DFT results

alpha-ThSi2-type LaGe2 [I41/amd]
functional: r²SCAN
first-neighbor distance r(Ge–Ge): 2.54 Å
nearest-neighbour La–Ge distance: 3.31 Å

ScZrSb [I4/mmm]
functional: r²SCAN
nearest-neighbour Sc–Sb distance: 2.94 Å
first-neighbor distance r(Zr–Zr): 2.95 Å

PdZn11In [C2/m]
functional: r²SCAN
first-neighbor distance r(Zn–Zn): 2.53 Å
nearest-neighbour Pd–Zn distance: 2.60 Å
nearest-neighbour Zn–In distance: 3.10 Å

Na₂SiN₂ [Ibam, #72]
functional: r²SCAN
nearest-neighbour Si–N distance: 1.77 Å
nearest-neighbour Na–N distance: 2.38 Å

Y₆ScIn₃ [P2₁/m, #11]
functional: r²SCAN
nearest-neighbour Y–In distance: 3.16 Å
nearest-neighbour Y–Sc distance: 3.37 Å
first-neighbor distance r(Y–Y): 3.40 Å

Pd8Cu [I4/mmm]
functional: r²SCAN
first-neighbor distance r(Pd–Pd): 2.69 Å
nearest-neighbour Pd–Cu distance: 2.71 Å

Sc₆RhAg [I4/mmm, #139]
functional: r²SCAN
nearest-neighbour Sc–Ag distance: 2.86 Å
nearest-neighbour Sc–Rh distance: 2.86 Å
first-neighbor distance r(Sc–Sc): 3.21 Å

Sr₂Ti₂O₅ [Cc, #9]
functional: r2SCAN+U
nearest-neighbour Ti–O distance: 1.91 Å
nearest-neighbour Sr–O distance: 2.48 Å

Ba₂PF [P3m1, #156]
functional: r2SCAN+rVV10
nearest-neighbour Ba–F distance: 2.62 Å
nearest-neighbour Ba–P distance: 3.07 Å

Hf₆IrIn₂ [P6̄2m, #189]
functional: r²SCAN
nearest-neighbour Hf–Ir distance: 2.66 Å
nearest-neighbour Hf–In distance: 3.02 Å

FrAuBr3 [I4/mmm]
functional: r2SCAN+rVV10
nearest-neighbour Au–Br distance: 2.44 Å
nearest-neighbour Fr–Br distance: 3.88 Å

Mg₂Ir₅AlB₂ [P4/mbm, #127]
functional: r²SCAN
nearest-neighbour Ir–B distance: 2.16 Å
nearest-neighbour Ir–Al distance: 2.57 Å
nearest-neighbour Mg–B distance: 2.62 Å

YCu₁₁Si [C2/m, #12]
functional: r²SCAN
first-neighbor distance r(Cu–Cu): 2.36 Å
nearest-neighbour Cu–Si distance: 2.36 Å
nearest-neighbour Y–Cu distance: 2.99 Å

Sc₅Ir₆Al [Immm, #71]
functional: r²SCAN
nearest-neighbour Sc–Ir distance: 2.70 Å
nearest-neighbour Ir–Al distance: 2.71 Å

Ag4GaSn [Imma]
functional: r²SCAN
nearest-neighbour Ag–Ga distance: 2.68 Å
nearest-neighbour Ag–Sn distance: 2.97 Å

K₃BiPu₂Te₆ [C2/m, #12]
functional: r2SCAN+rVV10
nearest-neighbour Bi–Te distance: 3.15 Å
nearest-neighbour Pu–Te distance: 3.15 Å
nearest-neighbour K–Te distance: 3.50 Å